DFT results

Within HSE06 hybrid DFT, PbHg2S2I2 (P4/mbm) is found to have a calculated minimum direct energy gap of 2.39 eV, a calculated band gap with SOC of 1.90 eV and a calculated spin-orbit-corrected direct band-gap energy of 1.90 eV.
Within r2SCAN meta-GGA, CaRh2GaSn (P4/nmm) is found to have a formation enthalpy of -0.71 eV atom⁻¹.
Within r2SCAN meta-GGA, Ca2Pd4GeSi3 (P-4m2) is found to have a real relative permittivity (n² − k²) at 633 nm of -12 and an imaginary relative permittivity (2nk) at 633 nm of 10.
O3-type NaCrS2 (R-3m) was studied in r2SCAN shifted to the HSE06 gap, where its n(0) equals 2.52, its high-frequency dielectric constant equals 6.37, its refractive index n (λ = 589 nm) equals 2.75, its Δn(λ → ∞) equals 0.255, its optical anisotropy Δn (589 nm) equals 0.340 and its direct-transition absorption onset at α = 1 × 10⁴ cm⁻¹ equals 2.85 eV.
Within r2SCAN meta-GGA, MgTiRh2 intermetallic (Fm-3m) is found to have a C_abs/V of a small sphere in water (400–700 nm) of 12 μm²/μm³ and a C_abs/V of a small sphere in water (700–1350 nm) of 5.1 μm²/μm³.
Within r2SCAN meta-GGA, SrCaPt2Zn intermetallic (Imm2) is found to have a mean Bader basin volume V_Bader of Sr of 18.5 Å3, a mean Bader basin volume V_Bader of Ca of 14.5 Å3, a mean Bader basin volume V_Bader of Pt of 29.4 Å3 and a mean Bader basin volume V_Bader of Zn of 18.8 Å3.
Within HSE06 hybrid DFT, In2PaBr4Cl2 (C2/m) is found to have a calculated band-gap energy of 2.95 eV.
Within r2SCAN+rVV10, C12H12BF2N3O (P-1) is found to have an atomic volume of 9.0 A^3/atom.
the barium silver arsenide BaAgAs2 (Cmcm) was studied in r2SCAN+rVV10, where its elastic shear modulus equals 24.9 GPa, its E-modulus equals 65.8 GPa, its Poisson's ratio equals 0.32, its mass density equals 6.57 g cm⁻³, its K equals 60.9 GPa and its elastic anisotropy index Aᵁ equals 0.34.
the potassium lithium beryllium fluoride KLiBeF4 (P6_3) was studied in r2SCAN shifted to the HSE06 gap, where its n(0) equals 1.33, its high-frequency dielectric constant equals 1.78, its refractive index n (λ = 589 nm) equals 1.34, its Δn(λ → ∞) equals 0.002, its optical anisotropy Δn (589 nm) equals 0.002 and its Abbe's number equals 130.
Within r2SCAN meta-GGA, NiRh4Pt3 intermetallic (I4/mmm) is found to have an imaginary part of the interband dielectric function at 0.5 eV of 187, an imaginary part of the interband dielectric function at 0.75 eV of 93, an imaginary part of the interband dielectric function at 1 eV of 61, an imaginary part of the interband dielectric function at 1.25 eV of 48, an imaginary part of the interband dielectric function at 1.5 eV of 39 and an imaginary part of the interband dielectric function at 2 eV of 27.
the lithium thallium plutonium chloride Li2TlPuCl8 (Cmmm) was studied in r2SCAN+rVV10, where its energy above the ground-state hull equals 67 meV/atom, its crystal binding energy relative to isolated atoms equals 3.45 eV atom⁻¹, its mass density equals 4.16 g cm⁻³ and its formation energy E_f calculated with spin–orbit coupling (SOC) equals -1.785 eV atom⁻¹.
Within r2SCAN meta-GGA, the sodium titanium oxide Na4TiO4 (P-1) is found to have a C11 of 105 GPa, a C12 of 33.6 GPa, a C13 of 40.5 GPa, a C22 of 107 GPa, a C23 of 35.3 GPa and a C33 of 96.9 GPa.
PuNi4Au intermetallic (F-43m) was studied in r2SCAN meta-GGA, where its calculated band-gap energy equals 0.00 eV.
the silver lead rhodium fluoride Ag2PbRhF8 (P2/m) was studied in HSE06 hybrid DFT, where its calculated band-gap energy equals 0.00 eV.
Within r2SCAN meta-GGA, Y2Fe2Rh2IrB4 (Fmmm) is found to have a mean Bader effective charge Q_B of Y of 1.76 e, a mean Bader effective charge Q_B of Fe of 0.24 e, a mean Bader effective charge Q_B of Rh of -0.78 e, a mean Bader effective charge Q_B of Ir of -1.21 e and a mean Bader effective charge Q_B of B of -0.31 e.